Computed values

Compound	Space group	Method	Density [g/cm³]	Energy above competing phases [meV/atom]	Cohesive energy [eV/atom]	States at Fermi level [per eV per atom]
Ca2YO3	C2/m	DFT-r2SCAN	4.38	95	5.93	0.23